| Crystal | Symmetry | Case | Method | Result |
|---|---|---|---|---|
| Mg4ZrN4 | P-1 | - | r²SCAN | computed bandgap energy 1.86 eV |
| orthorhombic NaSrLaZn3O6 | Pna2_1 | - | r²SCAN | shear modulus 47 GPa; E 122 GPa |
| cubic CaPb3Te4(110) slab | Pm-3m | - | r2SCAN+rVV10 | surface energy σ 0.47 J/m² |
| trigonal Ba3Sc2IrO9 | P-3m1 | - | HSE06, on the structure from r2SCAN, of the electrons alone, at long wavelengths | refractive index 2.295; linear birefringence 0.018 |
| Th4OsCSb2 | P-3m1 | (10-11) surface | r²SCAN | surface energy σ 0.89 J/m² |
| tetragonal WRh | P4/mmm | - | r²SCAN | mean atomic volume 14.6 Å³ per atom |
| Fe2Cr3O12 | R-3 | - | r2SCAN+U | computed bandgap energy 2.25 eV |
| hexagonal NaSnP | P6_3mc | temperature: 300 | Boltzmann equation in PET-MAD, on a structure that the potential relaxed and DFT didn't | average κ_L at 300 K (MLIP, BTE) 5.22 W m⁻¹ K⁻¹; highest principal lattice thermal conductivity at 300 K from the Peierls–Boltzmann equation with a machine-learned force field 6.75 W m⁻¹ K⁻¹; min. principal κ_L (300 K, BTE, MLIP) 2.17 W m⁻¹ K⁻¹; anisotropy factor κ_lat(max)/κ_lat(min) at T = 300 K from the BTE with MLIP force constants 3.11; mean phonon thermal conductivity κ_ph at 300 K for isotopically pure material (Boltzmann transport, machine-learned force field) 5.52 W m⁻¹ K⁻¹; mode-averaged relative phonon linewidth ⟨Γ/ω⟩ (MLFF + BTE, 300 K) 2.82 % |